PET-MAD-S 1.6 (machine-learned potential) gives SnGe [No. 119] (+2.4% biaxial strain in the (001) plane, other dimensions held) a strain-induced change in total energy of 10.96 meV/atom and an average in-plane normal stress (+ tensile, − compressive) of 2.408 GPa.